Within r2SCAN+rVV10, the band of the skeletal bend at C bonded to Mo and O (mixed with the skeletal bend at Mo bonded to five C and O; antisymmetric Mo-C stretch of C bonded to Mo and O; the 4th highest in wavenumber of 4 such; 5 modes per cell) at the reacting site after the step Mo(CO)6 → Mo(CO)5* + CO on α-cristobalite SiO2(101) slab bearing 4.9 single silanols (≡Si-OH) per square nanometer of surface (cell covering 1.6 square nanometres) (remark: not checked against measurements; the product may have lower forms; less sure, as it couples to atoms that were held) is found to have an infrared intensity per cell for polarization perpendicular to the surface of 4.5 km/mol.
The band of the bend of GeH bonded to three Si (2 modes per cell) at the reacting site after the step H* + H* → H2(g) (with one atom from each of two neighbouring top atoms that aren't dimerised (SiH-H and GeH-H); each site atom also has an outer H) on H-covered Si(001)-2×1 (2.4 nm² cell) was studied in PBEsol (remark: not checked against measurements; the product may have lower forms; rough, from few k-points), where its IR intensity per cell summed over both in-plane directions equals 430 km/mol.
Within PBEsol, the band of the bend of SiH bonded to two C and Si (the higher in wavenumber of 2 such; one mode per cell) at the reacting site before the step C2H2(g) → C2H2* (at the two atoms of one dimer (bare Si and bare Si)) on otherwise H-covered 3C-SiC(001)-2×1 (cell covering 1.5 square nanometres) (remark: not checked against measurements; less sure, as it couples to atoms that were held; rough, from few k-points) is found to have an IR intensity per cell summed over both in-plane directions of 310 km/mol.
Within PBEsol, the band of the umbrella of CH3 bonded to N (2 modes per cell) at the reacting site after the step SiMe3(NMe2) → SiMe3* + NMe2* on pristine (0001) facet of alpha-Al2O3 (cell covering 1.4 square nanometres) (remark: not checked against measurements; the product may have lower forms) is found to have an infrared intensity per cell for polarization perpendicular to the surface of 0.5 km/mol.